Within DFT (r2SCAN), PdGe [P6₃/mmc] is found to have a daylight through a 10 nm film of 29 %. MgIrZnSi [P6₃mc] was studied in DFT (r2SCAN), where its daylight through a 10 nm film equals 31 %.